Calculated properties

Hf7TiC8 in C2/m, Zr substituting for Hf (site 4 of 4), 1 in 14; DFT-HSE06; substitution energy: 0.13 eV
titanium tin oxide (Ti$_{3}$SnO) in Cmcm, No. 63; optPBE-vdW; theoretical band gap: 0.00 eV
tin telluride (Sn$_{2}$Te$_{3}$) in Pnma, No. 62, 2D sheet, 1 monolayer; HSE12; ionization potential: 5.40 eV
strontium lanthanum indium telluride (Sr$_{2}$LaInTe$_{4}$) in P2/m, No. 10, substitutional iodine on the tellurium site (next to 2 In, 1 La and 3 Sr), sublattice concentration 1/16; DFT-r2SCAN; substitution energy: 0.07 eV
Sr$_{2}$ZnPBi in P2$_{1}$/m, No. 11; DFT-r2SCAN; formation energy: -1.00 eV/atom
CaPtAuAl$_{2}$ intermetallic in Fmm2, No. 42; PET-MAD-S 1.6 (machine-learned potential); volume: 19.6 Å³/atom
ordered LaGa$_{0.8}$Al$_{0.2}$ in P4/mmm, No. 123; DFT-PBEsol; lowest optical phonon at the zone centre (negative if imaginary): 44.13 cm⁻¹
SrPb2O2Cl2 in C2/m, sheet, 1 layer; rVV10; electron effective mass: 0.51 m_e
CuAlSSe in Cc, No. 9; PET-OMat-S (machine-learned potential); shear modulus (Hill average): 31.61 GPa; Young's modulus (Hill average): 82.84 GPa; Poisson's ratio (Hill average): 0.310; longitudinal speed of sound in a polycrystal: 5.284 km/s; transverse speed of sound in a polycrystal: 2.771 km/s; elastic Debye temperature: 338.1 K
lanthanum palladium germanide (La$_{3}$Pd$_{2}$Ge$_{2}$) in Immm, No. 71; DFT-r2SCAN; density of states within about 0.4 eV of the Fermi level: 0.716 states/eV per atom
Mg$_{3}$RhZn$_{8}$ intermetallic in Cm, No. 8, neutral zinc vacancy (site 3 of 4), 36-atom simulation cell, with respect to the elemental phases; DFT-r2SCAN (remark: doubtful: a label or description may not fit the structure that was computed); formation energy: 0.40 eV
Ru$_{3}$PtGa$_{4}$ intermetallic in R-3m, No. 166, (10-10) facet, thickness t = 3.7 Å; DFT-r2SCAN; mean distance to the nearest neighbour: 2.464 Å; distance between the film's outermost nuclei: 4.053 Å; shortest distance between two atoms: 2.385 Å
ZrPdZn$_{11}$ intermetallic in P-1, No. 2, neutral antisite palladium on the zinc sublattice (next to 1 Pd, 9 Zn and 2 Zr), 26-atom simulation cell, with respect to the elemental phases; DFT-HSE06 (remark: doubtful: it includes the strain energy of another functional's geometry); formation energy: -0.91 eV
Zr5Rh4Cu in P4/mmm, (110) surface, 9.3 Å film; DFT-HSE06; work function: 3.83 eV
Ti2RuCoSi2 in Pmn21; PET-OMat-S (machine-learned potential); bulk modulus: 183 GPa
MgScNiCu intermetallic in F-43m, No. 216; DFT-PBEsol; volume: 15.0 Å³/atom
Co4B6O13 in I-43m, Bi substituting for Co, 1 in 8; PBEsol+SOC (remark: not the ground state); net spin moment of the cell: 20 μB; largest spin moment on one atom: 2.550 μB; largest orbital moment on one atom, in size: 0.225 μB
RuIr in P-6m2, (11-20) surface, 5.4 Å film; DFT-PBEsol; density of states within about 0.2 eV of the Fermi level: 1.471 states/eV per atom
ordered K$_{0.4}$Li$_{0.6}$Br in C2/m, No. 12, neutral bromine vacancy (site 3 of 3), 30-atom simulation cell, with respect to the elemental phases; vdW-DF (remark: doubtful: it includes the strain energy of another functional's geometry); formation energy: 5.11 eV
cesium silver lead fluoride (CsAgPbF$_{6}$) in P312, No. 149, substitutional gallium on the lead site, x_Ga = 25%; GAM; net spin moment of the cell: 0.992 μB; largest spin moment on one atom: 0.216 μB
Mg$_{2}$ZrIr$_{3}$ intermetallic in P2/m, No. 10; optB88-vdW; density of states within about 0.4 eV of the Fermi level: 0.309 states/eV per atom
BeZnGe2N4 in I-4, Pb substituting for Ge (site 2 of 2), 1 in 10; DFT-PBEsol; substitution energy: 3.18 eV
Ca$_{4}$O$_{3}$F$_{2}$ in C2/m, No. 12; DFT-HSE06; formation energy: -3.30 eV/atom
Sc6Sn2Si in P-62m, (10-10) surface, 19.9 Å film; SOGGA (remark: doubtful: it includes the strain energy of another functional's geometry); surface energy: 1.47 J/m2